{"compound": "initially bare Si(100), with buckled dimers (p(2×2)), after adding 10.2 Cl per nm²", "system": "one impact of a neutral 25 eV Ar atom, incident along the normal, on a line that passes 1.95 Å from Cl 1.1 Å below the top and 1.75 Å from Si 4.3 Å below the top, slab at 0 K, depths below the host's highest atom, negative above it", "method": "r2SCAN molecular dynamics", "remark": "one trajectory, not a mean", "PE gain (t = 1.2 fs) [eV]": -0.03, "PE gain (t = 7.1 fs) [eV]": 0.04, "PE gain (t = 13 fs) [eV]": 0.59, "PE gain (t = 19.1 fs) [eV]": 2.53, "PE gain (t = 25.5 fs) [eV]": 5.04, "PE gain (t = 32.4 fs) [eV]": 4.32}